Calculated properties

amorphous HfO2 surface bearing 6.7 OH groups per nm², reaction Hf(NEtMe)4 → HfC12H32N4(H)* (in which the surface's O-H bond parts, with what it took from the surface in brackets; Hf(NEtMe)4 = tetrakis(ethylmethylamido)hafnium), 1.19 nm² cell; optB88-vdW//r2SCAN+rVV10 (remark: r2SCAN+rVV10 missed its lab check on barriers; one patch of a glass that a learned potential made); apparent activation energy relative to the separated reactants -1.73 eV
bare TiN(100), (ethylcyclopentadienyl)(pyrrolyl)ruthenium adsorbed on a full inhibitor layer of acetylacetone (enol) (bound by Hacac → C5H7O2* + ½ H2; 3.4 per nm²), 1.78 nm² cell, gas at 10 Pa; transition-state theory on rev-vdW-DF2//r2SCAN+rVV10 (remark: not checked against measurements; its electronic state is in doubt; with estimated vibrations); log10(equilibrium coverage) of the molecularly adsorbed species at 250 °C, as a fraction of sites and with reactions neglected -10.1